Relaxed structures from a DFT study of the reaction O-VCl3* + H2O + H2O → O-VCl2(OH)* + HCl + H2O (co-reactant's ligand exchange; following O-H* + VCl4 → O-VCl3* + HCl; the grafted V is bonded to one O and one OH of the surface) on α-cristobalite SiO2(101) with 4.9 single silanols per nm²

They can include metastable forms and reference structures, such as a clean host or a free molecule. Learned potentials proposed many of the starting structures, and made any amorphous part.

A slab (Cl3H19O66Si32V, net moment 1 μB), relaxed in r2SCAN+rVV10 with the first 40 atoms held:
121
Lattice="12.8567 0 0 -2.0524 12.6918 0 0 0 25" pbc="T T F"
H 7.08 2.814 6
H 3.353 5.987 6
H -0.375 9.16 6
H 8.755 12.333 6
H 1.73 0.184 6.474
H 10.859 3.357 6.474
H 7.132 6.53 6.474
H 3.405 9.703 6.474
O 5.86 1.102 7.332
O 2.133 4.275 7.332
O 11.262 7.448 7.332
O 7.535 10.621 7.332
Si 6.589 2.542 7.355
Si 2.862 5.715 7.355
Si -0.866 8.888 7.355
Si 8.264 12.061 7.355
Si 2.254 0.295 7.843
O 9.267 0.518 7.774
Si 11.383 3.467 7.843
O 5.539 3.691 7.774
Si 7.656 6.64 7.843
O 1.812 6.864 7.774
Si 3.929 9.813 7.843
O 10.941 10.037 7.774
O 0 2.816 7.898
O 9.129 5.989 7.898
O 5.402 9.162 7.898
O 1.675 12.335 7.898
Si 5.232 0.017 8.345
O 2.383 1.84 8.29
Si 1.505 3.19 8.345
O 11.512 5.013 8.29
Si 10.634 6.363 8.345
O 7.785 8.186 8.29
Si 6.907 9.536 8.345
O 4.058 11.358 8.29
O 7.806 2.577 8.414
O 4.078 5.75 8.414
O 0.351 8.923 8.414
O 9.481 12.096 8.414
Si 1.647 8.063 8.846
Si 9.105 1.719 8.859
O 10.407 2.675 8.863
Si 5.377 4.889 8.854
O 6.678 5.848 8.864
O 2.952 9.018 8.866
Si 10.787 11.239 8.854
O -0.775 12.201 8.861
O 5.22 0.684 9.815
O 1.516 3.863 9.803
O 10.636 7.009 9.825
O 6.936 10.159 9.833
O 5.188 4.295 10.345
O 1.414 7.473 10.328
O 8.927 1.155 10.367
O 10.665 10.658 10.359
O 0.057 2.216 11.227
Si 0.837 3.636 11.24
Si 4.572 0.469 11.273
O 9.197 5.354 11.259
Si 9.982 6.771 11.278
O 5.484 8.534 11.305
Si 6.286 9.937 11.289
O 1.736 11.738 11.262
O -0.185 4.84 11.566
O 8.97 7.981 11.639
O 5.274 11.159 11.596
O 3.567 1.666 11.657
Si 1.923 7.679 11.848
Si 9.408 1.365 11.905
Si 5.666 4.521 11.878
Si -1.74 10.919 11.897
O 3.391 7.038 12.023
O 7.134 3.907 12.128
O 10.884 0.77 12.156
O 5.802 6.095 12.205
O 2.076 9.258 12.175
O -0.274 10.323 12.245
O -1.636 12.492 12.221
O 9.507 2.93 12.287
O 2.009 3.687 12.343
O 5.775 0.456 12.351
Si 12.432 1.169 12.374
Si 8.672 4.308 12.391
O 11.146 6.809 12.398
Si 4.921 7.431 12.351
O 7.45 9.973 12.411
Si 1.296 10.647 12.371
Si -0.394 5.937 12.744
Si 5.024 12.29 12.723
Si 3.305 2.823 12.776
O 4.607 3.782 12.849
O 0.883 6.929 12.829
Si 8.792 9.131 12.767
O 10.037 10.156 12.823
O 8.368 0.556 12.858
O -0.176 1.842 13.833
O 1.772 11.306 13.806
O 8.868 5.002 13.851
O 5.079 7.991 13.868
O 4.653 11.499 14.131
H 0.737 1.82 14.163
O 2.84 2.204 14.195
H 9.763 4.971 14.214
O -0.738 5.2 14.151
O 8.582 8.492 14.247
H -0.324 4.35 14.335
H 8.609 7.533 14.335
H 4.245 8.25 14.332
H 5.366 10.922 14.531
H 3.5 1.749 14.751
H 5.986 9.039 14.881
V 2.765 11.41 15.236
Cl 2.789 9.055 15.405
O 6.21 9.842 15.406
H 7.175 9.846 15.436
Cl 5.253 0.934 15.525
H 4.958 10.544 16.525
O 4.238 11.155 16.792
Cl 1.235 11.492 16.828
H 3.774 10.73 17.523

A slab (Cl3H19O66Si32V, net moment 1 μB), relaxed in r2SCAN+rVV10 with the first 40 atoms held:
121
Lattice="12.8567 0 0 -2.0524 12.6918 0 0 0 25" pbc="T T F"
H 7.08 2.814 6
H 3.353 5.987 6
H -0.375 9.16 6
H 8.755 12.333 6
H 1.73 0.184 6.474
H 10.859 3.357 6.474
H 7.132 6.53 6.474
H 3.405 9.703 6.474
O 5.86 1.102 7.332
O 2.133 4.275 7.332
O 11.262 7.448 7.332
O 7.535 10.621 7.332
Si 6.589 2.542 7.355
Si 2.862 5.715 7.355
Si -0.866 8.888 7.355
Si 8.264 12.061 7.355
Si 2.254 0.295 7.843
O 9.267 0.518 7.774
Si 11.383 3.467 7.843
O 5.539 3.691 7.774
Si 7.656 6.64 7.843
O 1.812 6.864 7.774
Si 3.929 9.813 7.843
O 10.941 10.037 7.774
O 0 2.816 7.898
O 9.129 5.989 7.898
O 5.402 9.162 7.898
O 1.675 12.335 7.898
Si 5.232 0.017 8.345
O 2.383 1.84 8.29
Si 1.505 3.19 8.345
O 11.512 5.013 8.29
Si 10.634 6.363 8.345
O 7.785 8.186 8.29
Si 6.907 9.536 8.345
O 4.058 11.358 8.29
O 7.806 2.577 8.414
O 4.078 5.75 8.414
O 0.351 8.923 8.414
O 9.481 12.096 8.414
Si 1.647 8.063 8.846
Si 9.105 1.719 8.859
O 10.407 2.675 8.863
Si 5.377 4.889 8.854
O 6.678 5.848 8.864
O 2.952 9.018 8.866
Si 10.787 11.239 8.854
O -0.775 12.201 8.861
O 5.22 0.684 9.815
O 1.516 3.862 9.803
O 10.635 7.009 9.825
O 6.936 10.159 9.833
O 5.189 4.294 10.344
O 1.414 7.473 10.328
O 8.927 1.154 10.367
O 10.665 10.657 10.358
O 0.056 2.217 11.229
Si 0.837 3.636 11.241
Si 4.572 0.469 11.273
O 9.198 5.353 11.26
Si 9.982 6.771 11.278
O 5.484 8.535 11.306
Si 6.286 9.938 11.288
O 1.736 11.739 11.262
O -0.184 4.841 11.568
O 8.97 7.981 11.64
O 5.274 11.159 11.596
O 3.568 1.666 11.657
Si 1.924 7.68 11.848
Si 9.409 1.365 11.905
Si 5.667 4.521 11.877
Si -1.74 10.918 11.896
O 3.392 7.038 12.022
O 7.135 3.907 12.127
O 10.884 0.769 12.155
O 5.804 6.095 12.204
O 2.078 9.258 12.175
O -0.274 10.322 12.244
O -1.635 12.492 12.219
O 9.508 2.929 12.286
O 2.01 3.687 12.343
O 5.775 0.456 12.352
Si 12.432 1.168 12.375
Si 8.673 4.307 12.391
O 11.147 6.81 12.397
Si 4.922 7.43 12.351
O 7.45 9.973 12.411
Si 1.296 10.647 12.371
Si -0.393 5.939 12.745
Si 5.024 12.29 12.723
Si 3.306 2.823 12.776
O 4.608 3.782 12.849
O 0.884 6.93 12.83
Si 8.792 9.131 12.767
O 10.038 10.155 12.822
O 8.368 0.556 12.858
O -0.177 1.838 13.835
O 1.77 11.305 13.807
O 8.868 5.001 13.852
O 5.08 7.989 13.868
O 4.653 11.498 14.131
H 0.736 1.817 14.164
O 2.842 2.205 14.195
H 9.764 4.969 14.215
O -0.738 5.204 14.152
O 8.582 8.493 14.247
H -0.316 4.36 14.344
H 8.608 7.535 14.337
H 4.246 8.248 14.332
H 5.367 10.92 14.531
H 3.503 1.75 14.751
H 5.985 9.038 14.881
V 2.764 11.408 15.237
Cl 2.791 9.055 15.404
O 6.209 9.842 15.406
H 7.174 9.846 15.433
Cl 5.254 0.932 15.525
H 4.956 10.544 16.529
O 4.238 11.156 16.794
Cl 1.235 11.489 16.829
H 3.774 10.736 17.529

A slab (Cl3H19O66Si32V, net moment 1 μB), relaxed in r2SCAN+rVV10 with the first 40 atoms held:
121
Lattice="12.8567 0 0 -2.0524 12.6918 0 0 0 25" pbc="T T F"
H 7.08 2.814 6
H 3.353 5.987 6
H -0.375 9.16 6
H 8.755 12.333 6
H 1.73 0.184 6.474
H 10.859 3.357 6.474
H 7.132 6.53 6.474
H 3.405 9.703 6.474
O 5.86 1.102 7.332
O 2.133 4.275 7.332
O 11.262 7.448 7.332
O 7.535 10.621 7.332
Si 6.589 2.542 7.355
Si 2.862 5.715 7.355
Si -0.866 8.888 7.355
Si 8.264 12.061 7.355
Si 2.254 0.294 7.843
O 9.266 0.518 7.774
Si 11.383 3.467 7.843
O 5.539 3.691 7.774
Si 7.656 6.64 7.843
O 1.812 6.864 7.774
Si 3.929 9.813 7.843
O 10.942 10.037 7.774
O 0 2.816 7.898
O 9.129 5.989 7.898
O 5.402 9.162 7.898
O 1.675 12.335 7.898
Si 5.232 0.017 8.345
O 2.383 1.84 8.29
Si 1.505 3.19 8.345
O 11.512 5.013 8.29
Si 10.634 6.363 8.345
O 7.785 8.186 8.29
Si 6.907 9.536 8.345
O 4.058 11.358 8.29
O 7.806 2.577 8.414
O 4.078 5.75 8.414
O 0.351 8.923 8.414
O 9.48 12.096 8.414
Si 1.647 8.064 8.845
Si 9.105 1.719 8.859
O 10.407 2.674 8.864
Si 5.377 4.89 8.854
O 6.678 5.849 8.864
O 2.952 9.017 8.866
Si 10.787 11.239 8.854
O -0.775 12.201 8.861
O 5.224 0.685 9.815
O 1.515 3.86 9.805
O 10.634 7.01 9.825
O 6.938 10.157 9.833
O 5.191 4.3 10.347
O 1.41 7.475 10.328
O 8.926 1.152 10.366
O 10.665 10.656 10.358
O 0.053 2.217 11.232
Si 0.837 3.634 11.243
Si 4.575 0.469 11.273
O 9.198 5.355 11.261
Si 9.98 6.774 11.278
O 5.482 8.538 11.311
Si 6.284 9.942 11.288
O 1.742 11.736 11.257
O -0.183 4.841 11.57
O 8.968 7.983 11.641
O 5.273 11.167 11.584
O 3.566 1.664 11.653
Si 1.922 7.677 11.847
Si 9.406 1.363 11.904
Si 5.667 4.526 11.881
Si -1.738 10.917 11.895
O 3.389 7.034 12.016
O 7.135 3.913 12.134
O 10.881 0.766 12.157
O 5.8 6.099 12.215
O 2.08 9.252 12.184
O -0.27 10.323 12.239
O -1.635 12.491 12.216
O 9.507 2.928 12.283
O 2.009 3.682 12.347
O 5.771 0.462 12.358
Si 12.43 1.165 12.376
Si 8.675 4.308 12.392
O 11.147 6.812 12.396
Si 4.915 7.434 12.353
O 7.449 9.978 12.41
Si 1.301 10.646 12.366
Si -0.395 5.939 12.745
Si 5.019 12.286 12.724
Si 3.307 2.819 12.774
O 4.608 3.78 12.848
O 0.884 6.928 12.832
Si 8.79 9.135 12.767
O 10.04 10.154 12.822
O 8.363 0.557 12.858
O -0.18 1.83 13.838
O 1.78 11.297 13.801
O 8.878 4.997 13.854
O 5.06 7.998 13.87
O 4.647 11.501 14.124
H 0.732 1.804 14.169
O 2.85 2.198 14.194
H 9.778 4.973 14.207
O -0.746 5.208 14.153
O 8.577 8.497 14.247
H 8.618 7.539 14.34
H 4.23 8.256 14.335
H -0.309 4.375 14.359
H 5.356 10.932 14.532
H 3.504 1.749 14.76
H 5.972 9.042 14.917
V 2.678 11.357 15.292
O 6.213 9.838 15.441
Cl 2.811 9.063 15.503
H 7.178 9.815 15.458
Cl 5.2 0.897 15.648
H 4.89 10.541 16.587
Cl 1.02 11.436 16.719
O 4.18 11.181 16.795
H 4.591 12.04 16.955

A slab (Cl3H15O64Si32V, net moment 1 μB), relaxed in r2SCAN+rVV10 with the first 40 atoms held:
115
Lattice="12.8567 0 0 -2.0524 12.6918 0 0 0 25" pbc="T T F"
H 7.08 2.814 6
H 3.353 5.987 6
H -0.375 9.16 6
H 8.755 12.333 6
H 1.73 0.184 6.474
H 10.859 3.357 6.474
H 7.132 6.53 6.474
H 3.405 9.703 6.474
O 5.86 1.102 7.332
O 2.133 4.275 7.332
O 11.262 7.448 7.332
O 7.535 10.621 7.332
Si 6.589 2.542 7.355
Si 2.862 5.715 7.355
Si -0.866 8.888 7.355
Si 8.264 12.061 7.355
Si 2.254 0.294 7.843
O 9.266 0.518 7.774
Si 11.383 3.467 7.843
O 5.539 3.691 7.774
Si 7.656 6.64 7.843
O 1.812 6.864 7.774
Si 3.929 9.813 7.843
O 10.942 10.037 7.774
O 0 2.816 7.898
O 9.129 5.989 7.898
O 5.402 9.162 7.898
O 1.675 12.335 7.898
Si 5.232 0.017 8.345
O 2.383 1.84 8.29
Si 1.505 3.19 8.345
O 11.512 5.013 8.29
Si 10.634 6.363 8.345
O 7.785 8.186 8.29
Si 6.907 9.536 8.345
O 4.058 11.358 8.29
O 7.806 2.577 8.414
O 4.078 5.75 8.414
O 0.351 8.923 8.414
O 9.48 12.096 8.414
Si 9.107 1.719 8.85
Si 5.377 4.89 8.848
Si 1.649 8.063 8.849
Si 10.777 11.24 8.847
O 10.408 2.675 8.862
O 6.678 5.848 8.865
O 2.951 9.021 8.867
O -0.771 12.188 8.866
O 5.261 0.655 9.831
O 1.55 3.835 9.82
O 10.653 7.005 9.826
O 6.91 10.163 9.832
O 8.93 1.132 10.341
O 5.181 4.288 10.333
O 1.452 7.477 10.342
O 10.563 10.674 10.343
O 0.145 2.136 11.232
Si 4.663 0.411 11.305
Si 0.908 3.562 11.269
O 9.249 5.358 11.292
Si 10.033 6.772 11.298
O 5.54 8.519 11.347
Si 6.322 9.938 11.317
O 1.861 11.659 11.283
O -0.122 4.751 11.62
O 3.613 1.576 11.683
O 9.034 7.982 11.666
O 5.306 11.139 11.679
Si 5.726 4.48 11.844
Si 9.468 1.357 11.853
Si 1.978 7.63 11.863
Si -1.743 10.858 11.851
O 10.933 0.709 12.05
O 7.193 3.842 12.021
O 3.454 7.004 12.038
O -0.266 10.201 11.963
O 9.612 2.924 12.204
O 5.845 6.044 12.219
O 2.105 9.196 12.27
Si 1.26 10.559 12.286
O -1.578 12.414 12.257
O 5.836 0.442 12.411
Si 12.47 1.088 12.352
O 2.08 3.585 12.382
Si 8.716 4.261 12.363
O 11.23 6.774 12.385
Si 4.987 7.401 12.37
O 7.526 9.978 12.385
O 8.426 0.619 12.84
Si 3.401 2.751 12.785
O 4.696 3.718 12.834
Si -0.338 5.879 12.764
O 0.957 6.854 12.843
Si 8.832 9.121 12.808
Si 5.12 12.292 12.798
O 10.128 10.088 12.859
O -0.217 1.775 13.82
O 1.382 11.218 13.796
O 8.778 4.842 13.871
O 5.192 8.023 13.859
H 9.636 5.098 14.229
O -0.665 5.175 14.19
O 4.925 11.555 14.225
H 0.578 1.547 14.316
O 3.061 2.147 14.251
H -0.381 4.262 14.308
O 8.648 8.492 14.283
H 7.765 8.181 14.502
H 4.754 7.602 14.601
H 3.763 1.773 14.793
H 4.779 12.091 15.008
V 1.296 11.291 15.508
Cl -0.727 11.92 15.902
Cl 4.668 0.134 16.326
Cl 1.643 9.466 16.563

A slab (Cl2H16O65Si32V, net moment 1 μB), relaxed in r2SCAN+rVV10 with the first 40 atoms held:
116
Lattice="12.8567 0 0 -2.0524 12.6918 0 0 0 25" pbc="T T F"
H 7.08 2.814 6
H 3.353 5.987 6
H -0.375 9.16 6
H 8.755 12.333 6
H 1.73 0.184 6.474
H 10.859 3.357 6.474
H 7.132 6.53 6.474
H 3.405 9.703 6.474
O 5.86 1.102 7.332
O 2.133 4.275 7.332
O 11.262 7.448 7.332
O 7.535 10.621 7.332
Si 6.589 2.542 7.355
Si 2.862 5.715 7.355
Si -0.866 8.888 7.355
Si 8.264 12.061 7.355
Si 2.254 0.295 7.843
O 9.267 0.518 7.774
Si 11.383 3.467 7.843
O 5.539 3.691 7.774
Si 7.656 6.64 7.843
O 1.812 6.864 7.774
Si 3.929 9.813 7.843
O 10.941 10.037 7.774
O 0 2.816 7.898
O 9.129 5.989 7.898
O 5.402 9.162 7.898
O 1.675 12.335 7.898
Si 5.232 0.017 8.345
O 2.383 1.84 8.29
Si 1.505 3.19 8.345
O 11.512 5.013 8.29
Si 10.634 6.363 8.345
O 7.785 8.186 8.29
Si 6.907 9.536 8.345
O 4.058 11.358 8.29
O 7.806 2.577 8.414
O 4.078 5.75 8.414
O 0.351 8.923 8.414
O 9.481 12.096 8.414
Si 9.108 1.721 8.85
Si 1.649 8.064 8.848
O 10.408 2.678 8.862
Si 5.379 4.893 8.854
O 6.679 5.85 8.863
O 2.951 9.02 8.867
Si 10.776 11.237 8.85
O -0.772 12.187 8.866
O 5.247 0.641 9.836
O 1.536 3.828 9.825
O 10.667 7.018 9.817
O 6.913 10.166 9.829
O 8.939 1.147 10.348
O 1.447 7.469 10.337
O 10.543 10.663 10.341
O 5.202 4.328 10.358
O 0.129 2.134 11.246
O 9.205 5.355 11.212
Si 4.612 0.419 11.301
Si 0.884 3.566 11.274
Si 9.996 6.766 11.256
O 5.471 8.542 11.307
Si 6.273 9.952 11.29
O 1.766 11.694 11.295
O 3.601 1.627 11.65
O -0.152 4.758 11.613
O 8.98 7.969 11.601
O 5.276 11.175 11.625
Si 9.44 1.383 11.871
Si 5.693 4.538 11.889
Si 1.929 7.656 11.868
Si 11.06 10.839 11.863
O -0.324 10.189 11.999
O 10.902 0.75 12.118
O 7.165 3.928 12.127
O 3.404 7.046 12.096
O 9.568 2.952 12.225
O 2.058 9.224 12.248
O 5.803 6.108 12.267
Si 1.199 10.588 12.324
O -1.642 12.396 12.264
O 5.781 0.438 12.415
Si 12.454 1.095 12.38
O 2.045 3.603 12.399
Si 8.713 4.313 12.358
O 11.158 6.764 12.381
Si 4.932 7.458 12.384
O 7.453 9.966 12.391
Si -0.39 5.89 12.749
O 8.374 0.643 12.83
Si 3.374 2.766 12.785
O 4.65 3.759 12.846
O 0.889 6.881 12.831
Si 8.753 9.082 12.759
O 10.041 10.058 12.844
Si 5.08 12.303 12.768
O -0.183 1.769 13.845
O 8.938 4.997 13.819
O 1.352 11.193 13.83
O 5.036 8.097 13.89
H 0.703 1.691 14.222
O 3.02 2.111 14.226
H 9.839 4.949 14.169
O -0.755 5.189 14.171
H 5.928 8.278 14.219
O 8.384 8.363 14.167
O 4.914 11.513 14.17
H 8.746 7.487 14.34
H -0.336 4.348 14.382
H 3.649 1.54 14.684
H 3.865 9.073 14.883
H 4.714 12.015 14.969
V 2.037 10.667 15.367
O 3.251 9.462 15.549
Cl 2.765 12.55 16.282
Cl 0.313 10.001 16.488

A slab (Cl2H16O65Si32V, net moment 1 μB), relaxed in r2SCAN+rVV10 with the first 40 atoms held:
116
Lattice="12.8567 0 0 -2.0524 12.6918 0 0 0 25" pbc="T T F"
H 7.08 2.814 6
H 3.353 5.987 6
H -0.375 9.16 6
H 8.755 12.333 6
H 1.73 0.184 6.474
H 10.859 3.357 6.474
H 7.132 6.53 6.474
H 3.405 9.703 6.474
O 5.86 1.102 7.332
O 2.133 4.275 7.332
O 11.262 7.448 7.332
O 7.535 10.621 7.332
Si 6.589 2.542 7.355
Si 2.862 5.715 7.355
Si -0.866 8.888 7.355
Si 8.264 12.061 7.355
Si 2.254 0.295 7.843
O 9.267 0.518 7.774
Si 11.383 3.467 7.843
O 5.539 3.691 7.774
Si 7.656 6.64 7.843
O 1.812 6.864 7.774
Si 3.929 9.813 7.843
O 10.941 10.037 7.774
O 0 2.816 7.898
O 9.129 5.989 7.898
O 5.402 9.162 7.898
O 1.675 12.335 7.898
Si 5.232 0.017 8.345
O 2.383 1.84 8.29
Si 1.505 3.19 8.345
O 11.512 5.013 8.29
Si 10.634 6.363 8.345
O 7.785 8.186 8.29
Si 6.907 9.536 8.345
O 4.058 11.358 8.29
O 7.806 2.577 8.414
O 4.078 5.75 8.414
O 0.351 8.923 8.414
O 9.481 12.096 8.414
Si 1.65 8.063 8.849
Si 9.104 1.718 8.858
O 10.407 2.673 8.864
Si 5.378 4.893 8.854
O 6.68 5.848 8.862
O 2.95 9.023 8.864
Si 10.783 11.238 8.856
O -0.775 12.196 8.862
O 5.213 0.68 9.817
O 1.512 3.836 9.819
O 10.649 7.002 9.825
O 6.94 10.188 9.817
O 1.456 7.467 10.336
O 8.911 1.148 10.362
O 5.192 4.333 10.358
O 10.625 10.659 10.358
O 5.462 8.527 11.205
Si 6.258 9.936 11.249
Si 4.549 0.47 11.269
O 0.044 2.191 11.25
Si 0.83 3.608 11.257
O 9.207 5.341 11.258
Si 9.979 6.765 11.269
O 1.704 11.745 11.258
O 3.556 1.68 11.646
O -0.186 4.824 11.576
O 8.959 7.975 11.594
O 5.23 11.143 11.569
Si 9.379 1.348 11.904
Si 5.663 4.56 11.894
Si 1.932 7.693 11.866
Si 11.07 10.885 11.903
O 7.127 3.941 12.149
O 3.408 7.097 12.118
O 10.854 0.751 12.152
O 2.052 9.27 12.193
O -0.313 10.291 12.207
O 9.479 2.91 12.29
O 5.795 6.129 12.26
O -1.68 12.455 12.256
O 5.748 0.47 12.354
Si 12.401 1.141 12.389
O 1.989 3.654 12.379
Si 8.675 4.306 12.397
O 11.14 6.807 12.397
Si 4.949 7.498 12.357
O 7.406 9.959 12.386
Si 1.248 10.651 12.363
Si -0.397 5.934 12.74
Si 8.732 9.098 12.744
Si 4.987 12.271 12.698
O 8.331 0.532 12.844
Si 3.316 2.823 12.784
O 4.598 3.806 12.846
O 0.88 6.926 12.825
O 10.002 10.097 12.828
O 5.157 8.225 13.801
O 1.665 11.293 13.804
O -0.224 1.816 13.851
O 8.905 4.993 13.856
O 4.555 11.469 14.083
H 0.663 1.736 14.227
O 2.933 2.186 14.219
H 9.802 4.933 14.211
O -0.742 5.211 14.155
H 6.036 8.149 14.195
O 8.381 8.383 14.162
H 4.902 10.575 14.232
H 8.776 7.525 14.347
H -0.313 4.372 14.353
H 3.629 1.826 14.792
V 2.631 11.544 15.248
Cl 5.378 0.917 15.748
O 3.501 10.194 16.004
Cl 1.002 11.534 16.731
H 3.104 9.86 16.819

A slab (Cl2H16O65Si32V, net moment 1 μB), relaxed in r2SCAN+rVV10 with the first 40 atoms held:
116
Lattice="12.8567 0 0 -2.0524 12.6918 0 0 0 25" pbc="T T F"
H 7.08 2.814 6
H 3.353 5.987 6
H -0.375 9.16 6
H 8.755 12.333 6
H 1.73 0.184 6.474
H 10.859 3.357 6.474
H 7.132 6.53 6.474
H 3.405 9.703 6.474
O 5.86 1.102 7.332
O 2.133 4.275 7.332
O 11.262 7.448 7.332
O 7.535 10.621 7.332
Si 6.589 2.542 7.355
Si 2.862 5.715 7.355
Si -0.866 8.888 7.355
Si 8.264 12.061 7.355
Si 2.254 0.294 7.843
O 9.266 0.518 7.774
Si 11.383 3.467 7.843
O 5.539 3.691 7.774
Si 7.656 6.64 7.843
O 1.812 6.864 7.774
Si 3.929 9.813 7.843
O 10.942 10.037 7.774
O 0 2.816 7.898
O 9.129 5.989 7.898
O 5.402 9.162 7.898
O 1.675 12.335 7.898
Si 5.232 0.017 8.345
O 2.383 1.84 8.29
Si 1.505 3.19 8.345
O 11.512 5.013 8.29
Si 10.634 6.363 8.345
O 7.785 8.186 8.29
Si 6.907 9.536 8.345
O 4.058 11.358 8.29
O 7.806 2.577 8.414
O 4.078 5.75 8.414
O 0.351 8.923 8.414
O 9.48 12.096 8.414
Si 1.648 8.062 8.845
Si 9.106 1.72 8.853
O 10.408 2.674 8.864
Si 5.377 4.892 8.852
O 6.679 5.848 8.863
O 2.949 9.022 8.866
Si 10.784 11.238 8.852
O -0.774 12.197 8.862
O 5.239 0.679 9.818
O 1.532 3.841 9.818
O 10.631 7.009 9.824
O 6.924 10.158 9.834
O 5.179 4.313 10.345
O 1.438 7.456 10.326
O 8.928 1.14 10.354
O 10.635 10.66 10.353
O 0.072 2.198 11.241
O 1.759 11.719 11.244
Si 4.578 0.459 11.266
Si 0.862 3.611 11.263
O 9.209 5.378 11.299
Si 9.989 6.797 11.29
O 5.457 8.543 11.313
Si 6.281 9.932 11.292
O 3.567 1.651 11.642
O -0.15 4.822 11.594
O 8.985 8.015 11.636
O 5.273 11.165 11.607
Si 1.95 7.652 11.845
Si 9.43 1.374 11.879
Si 5.686 4.53 11.87
Si -1.748 10.898 11.885
O 10.894 0.748 12.128
O 7.148 3.887 12.076
O 3.416 7.024 12.058
O 9.541 2.938 12.237
O 5.823 6.097 12.229
O 2.101 9.232 12.176
O -0.275 10.278 12.164
O -1.615 12.469 12.225
Si 1.287 10.609 12.316
O 5.763 0.469 12.37
Si 12.44 1.14 12.373
O 2.021 3.631 12.389
Si 8.677 4.298 12.391
O 11.179 6.822 12.382
Si 4.944 7.438 12.392
O 7.44 9.968 12.415
Si 5.04 12.325 12.7
O 8.375 0.591 12.841
Si 3.348 2.797 12.781
O 4.635 3.771 12.838
Si -0.38 5.937 12.751
O 0.907 6.922 12.836
Si 8.79 9.14 12.796
O 10.05 10.151 12.838
O -0.198 1.8 13.843
O 1.71 11.236 13.778
O 8.785 4.905 13.885
O 5.188 7.98 13.894
O 4.653 11.6 14.142
H 0.69 1.728 14.219
O 2.987 2.145 14.217
H 9.662 5.088 14.241
O -0.723 5.226 14.168
O 8.661 8.502 14.271
H -0.341 4.363 14.353
H 7.907 7.933 14.449
H 4.577 8.569 14.37
H 5.288 10.981 14.525
H 3.663 1.71 14.756
V 2.703 11.192 15.199
O 3.73 9.726 15.534
Cl 5.117 0.496 16.1
H 3.38 9.194 16.26
Cl 1.217 10.568 16.69

A slab (Cl2H16O65Si32V, net moment 1 μB), relaxed in r2SCAN+rVV10 with the first 40 atoms held:
116
Lattice="12.8567 0 0 -2.0524 12.6918 0 0 0 25" pbc="T T F"
H 7.08 2.814 6
H 3.353 5.987 6
H -0.375 9.16 6
H 8.755 12.333 6
H 1.73 0.184 6.474
H 10.859 3.357 6.474
H 7.132 6.53 6.474
H 3.405 9.703 6.474
O 5.86 1.102 7.332
O 2.133 4.275 7.332
O 11.262 7.448 7.332
O 7.535 10.621 7.332
Si 6.589 2.542 7.355
Si 2.862 5.715 7.355
Si -0.866 8.888 7.355
Si 8.264 12.061 7.355
Si 2.254 0.294 7.843
O 9.266 0.518 7.774
Si 11.383 3.467 7.843
O 5.539 3.691 7.774
Si 7.656 6.64 7.843
O 1.812 6.864 7.774
Si 3.929 9.813 7.843
O 10.942 10.037 7.774
O 0 2.816 7.898
O 9.129 5.989 7.898
O 5.402 9.162 7.898
O 1.675 12.335 7.898
Si 5.232 0.017 8.345
O 2.383 1.84 8.29
Si 1.505 3.19 8.345
O 11.512 5.013 8.29
Si 10.634 6.363 8.345
O 7.785 8.186 8.29
Si 6.907 9.536 8.345
O 4.058 11.358 8.29
O 7.806 2.577 8.414
O 4.078 5.75 8.414
O 0.351 8.923 8.414
O 9.48 12.096 8.414
Si 1.648 8.062 8.846
Si 9.106 1.72 8.854
O 10.408 2.674 8.864
Si 5.377 4.892 8.853
O 6.679 5.848 8.863
O 2.949 9.022 8.866
Si 10.784 11.239 8.853
O -0.773 12.196 8.862
O 5.238 0.677 9.819
O 1.534 3.842 9.817
O 10.63 7.008 9.825
O 6.927 10.158 9.834
O 5.179 4.315 10.347
O 1.435 7.457 10.327
O 8.927 1.14 10.354
O 10.633 10.664 10.355
O 0.072 2.192 11.23
O 1.758 11.715 11.244
Si 4.577 0.455 11.267
Si 0.859 3.607 11.259
O 9.204 5.376 11.297
Si 9.986 6.794 11.29
O 5.455 8.538 11.304
Si 6.279 9.928 11.289
O 3.566 1.647 11.643
O -0.156 4.816 11.587
O 8.985 8.014 11.636
O 5.271 11.162 11.6
Si 1.944 7.649 11.848
Si 9.426 1.373 11.88
Si 5.682 4.531 11.873
Si -1.753 10.9 11.888
O 10.891 0.751 12.13
O 7.143 3.889 12.083
O 3.41 7.024 12.06
O 9.534 2.937 12.239
O 5.816 6.098 12.236
O 2.092 9.229 12.183
O -0.28 10.28 12.165
O -1.621 12.47 12.234
Si 1.281 10.608 12.32
O 5.761 0.463 12.372
Si 12.437 1.143 12.37
O 2.016 3.626 12.386
Si 8.673 4.299 12.393
O 11.176 6.814 12.384
Si 4.938 7.442 12.39
O 7.434 9.963 12.416
Si -0.384 5.926 12.749
Si 5.039 12.318 12.698
O 8.372 0.586 12.84
Si 3.344 2.794 12.781
O 4.629 3.77 12.838
O 0.902 6.913 12.835
Si 8.786 9.138 12.797
O 10.044 10.152 12.839
O -0.199 1.82 13.834
O 1.704 11.24 13.78
O 8.787 4.909 13.886
O 5.182 8 13.886
O 4.655 11.581 14.136
H 0.688 1.75 14.211
O 2.98 2.144 14.217
H 9.665 5.1 14.236
O -0.72 5.205 14.163
H -0.383 4.315 14.312
O 8.657 8.5 14.272
H 4.554 8.564 14.372
H 7.895 7.942 14.454
H 5.277 10.935 14.493
H 3.655 1.708 14.757
V 2.702 11.2 15.196
O 3.707 9.716 15.527
Cl 5.138 0.511 16.075
H 3.351 9.19 16.256
Cl 1.219 10.608 16.703
